Sr$_{2}$Ag$_{3}$In (space group Cm)
functional: DFT (r2SCAN)
mean distance d$_{avg}$ of the 16 nearest atoms from the Sr site: 3.623 Å